Simulation summary

At the r2SCAN+SOC level, BeZn2SeTe2(11-20) surface in P3m1, #156 (10.2 Å film) (remark: doubtful: it includes the strain energy of another functional's geometry) shows a surface energy of 0.33 J/m^2.

According to TASK, the point defect Sc_{Ti}^{×} in Ba3ScTi2O9 in P-3m1, #164 (30-atom cell) has a DOS near EF (about ±0.4 eV) of 0.488 states/eV per atom, a spin polarization near the Fermi level of -65.25 % and a largest local spin magnetic moment μ_spin of 0.244 Bohr magnetons.

According to optB88-vdW, Ga substituting for Sb in chalcostibite CuSbS2 in Pnma (1 in 8) (remark: doubtful: it includes the strain energy of another functional's geometry) has a substitution energy of -0.60 eV.

At the DFT (PBEsol) level, CsNaSb in I4/mmm, #139 shows a DOS near EF (about ±0.4 eV) of 0.255 states/eV per atom.

At the DFT (r2SCAN) level, MgIr4 in I4/m, #87 shows an average volume per atom of 14.4 Å³ per atom.

At the DFT (r2SCAN) level, V11Cr(010) surface in Cmmm, #65 (6.3 Å film) shows a mean nearest-neighbour distance of 2.493 Å, a film thickness measured between the outermost atomic centers of 4.128 Å and a minimum interatomic distance of 2.461 Å.

At the hybrid DFT (HSE06) level, silver nitrate(001) surface in P21212, #18 (15.3 Å film) shows a surface energy of 0.17 J/m^2.

At the HSEsol level, a (100) film of MnCo4Ni4 (about 11 Å thick (on the ordered crystal's own axes), with Pd for the outermost Ni) shows a work function Φ of 4.23 eV.

According to hybrid DFT (HSE06), the point defect Sc_{Ti} (site 2 of 2) in Ti3CrC4 in R-3m, #166 (1 in 12) (remark: doubtful) has a substitution energy of 1.48 eV.

At the r2SCAN+SOC level, BaCaZn(110) surface in I4mm, #107 (13.6 Å film) shows a DOS near EF (about ±0.2 eV) of 0.927 states/eV per atom.

At the DFT (r2SCAN) level, the (11-20) surface of CaHg2 in P6/mmm (12.2 Å film) (remark: doubtful) shows a DOS near EF (about ±0.2 eV) of 0.584 states/eV per atom.

At the r2SCAN+D3(BJ)-ATM level, the point defect B_{i}^{×} in Ba2Pt3ZnSi4 in P-4m2, #115 (30-atom cell) shows a DOS near EF (about ±0.4 eV) of 0.406 states/eV per atom.

At the DFT (PBEsol) level, Ta4VB6 in P2/m shows a DOS near EF (about ±0.4 eV) of 0.300 states/eV per atom.

According to hybrid DFT (HSE06), the point defect Ta_{Nb}^{×} in Ta4NbCN4 in P3m1, #156 (40-atom cell, from the pure elements) (remark: doubtful: it includes the strain energy of another functional's geometry) has an E_form of -0.03 eV.

At the DFT (LDA) level, RbHgF2Br(110) surface in P21/m, #11 (7.8 Å film) shows a calculated bandgap of 2.72 eV.

According to PET-OMat-S (machine-learned potential), the point defect V_{Ga}^{×} in L21 TiFe2Ga (32-atom cell, from the pure elements) has an E_form of 3.89 eV.